Computed values

We ran r2SCAN+rVV10 on a rearranged form of amorphous Al2O3 with OH, after adsorbing 1.8 HF per nm² (1.11 nm² cell) (remark: a rebuilt layer, which a real surface needn't reach; from a provisional projection; one patch of a glass that a learned potential made) and found that its mean F-Al ICOHP for added F bonded to 1 Al is -7.31 eV and its mean F-Al bond order (ICOBI) for added F bonded to 1 Al is 0.59.